Within PBEsol, ordered In0.5Ga0.5As in Cmmm, No. 65 is found to have an average volume per atom of 26.8 Å^3/atom.
Rh2ZnIn in P4/mmm, No. 123 (+2% isotropic strain within the (110) plane) was studied in mBEEF, where its calculated band gap E_g equals 0.00 eV.
Within HSE06, ordered Sr1.75Ca0.25As in R3m, No. 160 (fixed Sr7CaP4 cell) (remark: without LO-TO splitting) is found to have a top zone-centre optical mode of 193 cm⁻¹.
Within PET-OMAD-S (machine-learned potential), Mg2ZrO4 in C2/m (remark: without LO-TO splitting) is found to have a top zone-centre optical mode of 698 cm⁻¹.
Within PBEsol, GaScIn2N4 in Cm is found to have a lowest optical phonon frequency at Γ (imaginary shown as negative) of 102.1 cm⁻¹.
Within PBEsol+DMFT, FeAuNi in I4mm is found to have a maximum dynamically screened moment of a d shell in the paramagnetic state of 2.579 Bohr magnetons and a largest instantaneous d-electron local moment of 2.775 Bohr magnetons.
Within PBEsol, spinel MgV2O4 in Fd-3m, No. 227 (+2% isotropic strain within the (001) plane) (remark: not the ground state) is found to have a lowest optical phonon frequency at Γ (imaginary shown as negative) of -132.5 cm⁻¹.
Within LDA, SrMg2CuGa in I4mm, No. 107 (fixed SrMg2AuGa cell) is found to have a N(E) within ~0.2 eV of E_F of 0.684 states/eV per atom.
Within PBEsol, LaAgSeS in P3m1, No. 156 is found to have a lowest optical phonon frequency at Γ (imaginary shown as negative) of 12.61 cm⁻¹, an average ε_∞ of 7.947 and a mean long-wavelength refractive index of 2.819.
K2CdGeTe4 in I-4, No. 82 was studied in PBEsol, where its average volume per atom equals 36.7 Å^3/atom.
NbVW in P-3m1, No. 164 was studied in PBEsol, where its average volume per atom equals 15.3 Å^3/atom.
InAuO2 in P63/mmc was studied in HSE06, where its average volume per atom equals 14.7 Å^3/atom.